Simulation summary

| Compound | Symmetry | Case | Theory | Remark | Result |
|---|---|---|---|---|---|
| Nb3Mo5N8 | Cm | +1.6% uniaxial strain along [100], other dimensions held | PET-MAD-S 1.6 (machine-learned potential) | - | energy relative to the unstrained cell -2.311 meV/atom; uniaxial stress, positive in tension 2.936 GPa |
| CuPt-ordered In2PAs | - | ε_biax = -1.5% in the (0001) plane | PET-OMAD-S+D3(BJ) (machine-learned potential) | - | energy relative to the unstrained cell 4.605 meV/atom; mean in-plane stress, positive in tension -1.952 GPa |
| MnCo | P4/mmm, #123 | (110) biaxial strain, ε∥ = -3%, ε⊥ = 0 | WC | doubtful: it includes the strain energy of another functional's geometry | energy relative to the unstrained cell 48.30 meV/atom |
| Ta (elemental tantalum) | Im-3m, #229 | ε_biax = +1.5% in the (001) plane | PET-OMAD-S (machine-learned potential) | - | energy relative to the unstrained cell 2.759 meV/atom; mean in-plane stress, positive in tension 1.726 GPa |
| α-Ga4GeO8 | C2/m, #12 | (010) biaxial strain, ε∥ = +2%, ε⊥ = 0 | MACE-MPA-0 (machine-learned potential) | - | energy relative to the unstrained cell 8.588 meV/atom; mean in-plane stress, positive in tension 5.849 GPa |
| CsPbSnI5 | Fmmm, #69 | uniaxial strain ∥ [010]: +1%, transverse dimensions constant | revPBE+D3(BJ) | - | energy relative to the unstrained cell 0.475 meV/atom; uniaxial stress, positive in tension 0.366 GPa |
| MgZnSi2N4 | P21, #4 | under uniaxial strain of +1.6% in the [100] direction | DFT-PBEsol | - | energy relative to the unstrained cell 2.252 meV/atom; uniaxial stress, positive in tension 4.434 GPa |
| matlockite-type bismuth(III) oxychloride | - | under uniaxial strain of +3% in the [110] direction | PBE+D3(BJ) | - | energy relative to the unstrained cell 6.390 meV/atom; uniaxial stress, positive in tension 3.681 GPa |
| Ca3Mn2O7 | Cmcm | -1.2% uniaxial strain along [001] | MACE-MPA-0+D3(BJ) (machine-learned potential) | - | energy relative to the unstrained cell 1.028 meV/atom; uniaxial stress, positive in tension -2.431 GPa |
| wurtzite aluminium nitride | P63mc, #186 | ε_biax = +1% in the (0001) plane | SevenNet-0 (machine-learned potential) | - | energy relative to the unstrained cell 2.690 meV/atom; mean in-plane stress, positive in tension 3.995 GPa |
| W2MoO9 | P-3m1 | +3% uniaxial strain along [0001] | DFT (r2SCAN) | - | energy relative to the unstrained cell 7.452 meV/atom; uniaxial stress, positive in tension 6.058 GPa |
| B2NP | R3m, #160 | ε_biax = +0.8% in the (11-20) plane | PET-MAD-S 1.6 (machine-learned potential) | - | energy relative to the unstrained cell 1.785 meV/atom; mean in-plane stress, positive in tension 4.025 GPa |
| ZnAl2O4 spinel | Fd-3m | +2.4% biaxial strain in the (001) plane, other dimensions held | DFT (r2SCAN) | - | energy relative to the unstrained cell 14.80 meV/atom; mean in-plane stress, positive in tension 10.26 GPa |
| AgBiI4 (silver tetraiodobismuthate) | Imma, #74 | +3% shear, axes [100] and [001] | DFT (r2SCAN) | - | energy relative to the unstrained cell 0.703 meV/atom; shear stress 0.187 GPa |
| alpha-Bi2SeO5 | Aem2 | +1% uniaxial strain along [001] | SevenNet-l3i5+D3(BJ) (machine-learned potential) | - | energy relative to the unstrained cell 0.450 meV/atom; uniaxial stress, positive in tension 0.902 GPa |
| CsBiF4 | R-3m, #166 | +1.5% shear, axes [0001] and [1-100] | DFT-PBEsol | - | energy relative to the unstrained cell 0.300 meV/atom; shear stress 0.286 GPa |
| Au5Sn | R32, #155 | (0001) biaxial strain, ε∥ = +1.5%, ε⊥ = 0 | DFT-PBEsol | doubtful: the k-mesh, or the interpolation on it, may be too coarse | energy relative to the unstrained cell 7.320 meV/atom; mean in-plane stress, positive in tension 4.236 GPa |
| Ga2Al2GeO8 | Cm, #8 | uniaxial strain ∥ [001]: +2%, transverse dimensions constant | SevenNet-l3i5 (machine-learned potential) | - | energy relative to the unstrained cell 3.987 meV/atom; uniaxial stress, positive in tension 5.839 GPa |
| Sb4S3Te3 | C2/m, #12 | ε_biax = -1% in the (001) plane | r²SCAN+D3(BJ) | - | energy relative to the unstrained cell 1.154 meV/atom; mean in-plane stress, positive in tension -0.643 GPa |
| NiAs-type molybdenum mononitride | - | (0001) biaxial strain, ε∥ = +1%, ε⊥ = 0 | SevenNet-l3i5 (machine-learned potential) | - | energy relative to the unstrained cell 4.470 meV/atom; mean in-plane stress, positive in tension 6.874 GPa |
| Ga5AlAs6 | R3, #146 | ε_biax = +1.2% in the (0001) plane | DFT (r2SCAN) | - | energy relative to the unstrained cell 3.518 meV/atom; mean in-plane stress, positive in tension 2.017 GPa |
| α-lithium aluminium oxide | - | under uniaxial strain of +1.6% in the [1-100] direction | CHGNet 0.3.0+D3(BJ) (machine-learned potential) | - | energy relative to the unstrained cell 1.968 meV/atom; uniaxial stress, positive in tension 4.835 GPa |
| In2AlN2As | Pm, #6 | ε_biax = +1.6% in the (010) plane | MACE-MPA-0 (machine-learned potential) | - | energy relative to the unstrained cell 4.004 meV/atom; mean in-plane stress, positive in tension 2.253 GPa |
| NbVN2 | Pmm2 | +2.25% biaxial strain in the (001) plane, other dimensions held | PET-OMat-S (machine-learned potential) | - | energy relative to the unstrained cell 24.26 meV/atom; mean in-plane stress, positive in tension 16.50 GPa |